PBEsol on HSE06 geometries run on rutile (TiO2), complex formed by the O vacancy and Al substituting for Ti, charge 0, spin 1/2, about C1 symmetry, nucleus: Ti with 6 O at 1.86 to 2.04 Å, 2.8 Å from the atom with the most spin (remark: not checked against measurements) finished: ⁴⁷Ti QCC = 26.6 MHz